We ran vdW-DF2 on acetone adsorbed on Ru(0001), with a quarter layer of O in hcp hollows (2×2) (0.99 intact molecules per nm²) (remark: not checked against measurements) and found that its E_slab+ads − E_slab − E_ads,free is -0.87 eV. When the gas-phase dissociation Sn(iPr)(NMe2)2⁻ → Sn(NMe2)2 + iPr⁻ is calculated with ωB97M-V//ωB97X-D3(BJ) (remark: not checked against measurements), the dissociation energy at 0 K is 2.97 eV. We ran r2SCAN+rVV10 on an O atom (in CO2; bonded to C) of reacted CO2 (turned into C2H3O2 (with CH3 from the slab, on Si)) on SiO₂ (amorphous, Si-CH₃ coverage 4.1 nm⁻²) (adsorbed at an areal density of 0.69/nm²) (remark: one small patch, and a learned potential made the glass; other products may be lower) and found that its O-C bond distance is 1.20 Å and its height relative to the topmost heavy atom of the surface before adsorption is 0.6 Å. When an O vacancy holding one H in amorphous In-Ga-Zn oxide (In:Ga:Zn = 5:1:6) (Fermi level at the conduction band minimum, against ½O2 and ½H2) is calculated with hybrid DFT (HSE06) (remark: a learned potential made the glass; not checked against measurements; some of its traps are shallow in r2SCAN, and may ionise in a larger cell), the formation energy spread (1σ) over sites at charge -1 is 0.67 eV. We ran B2GP-PLYP-D3(BJ)//ωB97X-D3(BJ) on gaseous As2 (name: diarsenic) and found that its vertical ionisation energy (VIE) is 9.76 eV and its adiabatic IE is 9.54 eV. We ran HSE06 on r2SCAN geometries on V_N at the coherent (111) twin interface in BN [F-43m] (rotational twin, charge state +1) (remark: not checked against measurements) and found that its dopant segregation energy at the site closest to the fault plane, taken from the side of the polar fault with the lower dopant energy, negative values meaning segregation is favored is 0.175 eV and its minimum segregation energy over sites near the planar fault, for the side of the polar fault on which the defect has the lower energy, negative if bound to the fault is 0.045 eV. When a Cl atom (in Cl4H2NSi2; bonded to Si; Cl-Si 2.05 Å; one of 3 alike) of the adsorbed product of the step N-Si(SiCl3)Cl2* + NH3 → N-Si(SiCl3)Cl(NH2)* + HCl (earlier: Si2Cl6 binds at N-H and loses Cl as HCl; SiCl3 = trichlorosilyl) on (0001) surface of β-Si₃N₄ with NH₂ and NH coverages of 6.0 and 6.0 nm⁻² (adsorbed at an areal density of 0.67/nm²) is calculated with PBEsol ΔSCF on r2SCAN+rVV10 geometries (remark: not checked against measurements; the product may have lower forms), the E_B(Cl 2p3/2) − E_B(Cl 2p3/2, Cl bonded to Si in Si₂Cl₆ gas) is -2.17 eV. We ran RPBE//rev-vdW-DF2 on the reaction SiOCH(CH3)2* → CH3CH(CH3)O* + Si* on Si-terminated C54-TiSi2(111) and found that its activation energy (E_a) relative to the adsorbed reactant state is 0.88 eV.